Q: What does r2SCAN+U give for rhombohedral As1 Co1 K1 O4 (R-3, No. 148)?
A: The spin-spiral stabilization energy relative to the most stable collinear configuration is 0.0 meV per magnetic atom, the spin-spiral twist rate q is 0 ° per nm and the angular deviation δθ from collinearity for the nearest twisted spin pair in the magnetic spiral is 0.00 °.

Task: estimate the r2SCAN+U result for cubic Ba2 Ir1 Ni1 O6 (Fm-3m, No. 225).
Answer: spin-spiral stabilization energy relative to the most stable collinear configuration 1.5 meV per magnetic atom, spin-spiral twist rate q 227 ° per nm, modulation period of the spiral spin structure 16 Å and angular deviation δθ from collinearity for the nearest twisted spin pair in the magnetic spiral 53 °

Q: What does r2SCAN+U give for double perovskite Sr2NiMoO6 (I4/m, No. 87)?
A: The spin-spiral stabilization energy relative to the most stable collinear configuration is 0.0 meV per magnetic atom, the spin-spiral twist rate q is 0 ° per nm, the angular deviation δθ from collinearity for the nearest twisted spin pair in the magnetic spiral is 0.00 ° and the fractional lowering of the spin-twist energy by competing exchange is 0.0 %.

Q: What does r2SCAN+U give for rhombohedral Co1 Cr1 Li2 O4 (R-3m, No. 166)?
A: The spin-spiral stabilization energy relative to the most stable collinear configuration is 1.8 meV per magnetic atom, the spin-spiral twist rate q is 421 ° per nm, the modulation period of the spiral spin structure is 9 Å and the angular deviation δθ from collinearity for the nearest twisted spin pair in the magnetic spiral is 60 °.